Calculated properties

When SrLaPd$_{2}$In$_{4}$ (space group Amm2, #38) is calculated with DFT-r2SCAN, the free-carrier plasma frequency is 3.59 eV, the root mean square (RMS) electron velocity on the Fermi surface is 4.93 ×10⁵ m/s, the figure of merit ρ$_{0λ}$ is 20.0 ×10⁻¹⁶ Ω m², the min. plasma freq. is 3.46 eV, the largest principal value of ω$_{p}$ is 3.72 eV and the product of bulk resistivity and mean free path (ρ$_{0λ}$) along the optimal axis is 18.3 ×10⁻¹⁶ Ω m².